First-principles data

We ran r2SCAN on substitutional Ca on the Si site (CaSi) in ordered Ge₀.₂₅Si₀.₇₅ [P-4m2, #115] (an ordered alloy, on the 2g site with 2 Si + 2 Ge neighbours at a mean 2.38 Å) (remark: this charge state isn't settled; may be far off, from a poor partition) and found that its Bader charge of the Ca atom (defect charge 0) is 1.37 e.
We ran r2SCAN on Ca on Al's site in InAl7N8 [Cm] (an ordered alloy, on the 2a site with 4 N neighbours at a mean 1.91 Å) and found that its Bader charge of the Ca atom (defect charge -1) is 1.42 e.
We ran r2SCAN on substitutional Ca on the Zn site (CaZn) in wurtzite ZnO and found that its Bader charge of the Ca atom (defect charge 0) is 1.53 e.
We ran r2SCAN on substitutional Ca on the Ga site (CaGa) in zinc indium gallium oxide (ZnInGaO₄) [R3m, #160] and found that its Bader charge of the Ca atom (defect charge -1) is 1.54 e.
When substitutional Ca on the C site (CaC) in 4H-SiC (on the 2b site with 4 Si neighbours at a mean 1.88 Å) is calculated with r2SCAN (remark: this charge state isn't settled), the Bader charge of the Ca atom (defect charge 0) is 0.93 e.
We ran r2SCAN+rVV10 on Ca on In's site in zinc-blende InAs [F-43m] and found that its Bader charge of the Ca atom (defect charge 0) is 1.42 e and its Bader charge of the Ca atom (defect charge -1) is 1.41 e.
When Ca on Zr's site in ZrO2 [P42/nmc] is calculated with r2SCAN, the Bader charge of the Ca atom (defect charge 0) is 1.59 e and the Bader charge of the Ca atom (defect charge -2) is 1.58 e.
We ran r2SCAN on Ca on Sr's site in Aurivillius-phase SrBi2Ta2O9 [Cmc21] and found that its Bader charge of the Ca atom (defect charge 0) is 1.63 e.
We ran r2SCAN+rVV10 on substitutional Ca on the W site (CaW) in 2H-WSe₂ (remark: this charge state isn't settled) and found that its Bader charge of the Ca atom (defect charge -3) is 1.26 e.